Simulation summary

* zinc-blende carborundum, point defect $\mathrm{Na_{C}}$, q = +3, Na displaced from the lattice site after relaxation: HSE06 (partly with r2SCAN force constants) + T-matrix (remark: not checked against measurements; the defect's scattering is probably a little low; a weak resonance can come from the cell's size; from a small supercell, whose images affect the defect strongly; rough, as an atom is too loosely held to be harmonic) resonant frequency of phonon–defect scattering 1.8 THz
* C (Fd-3m), Ba on C's site, neutral: r2SCAN + T-matrix (remark: not checked against measurements) resonant frequency of phonon–defect scattering 5.4 THz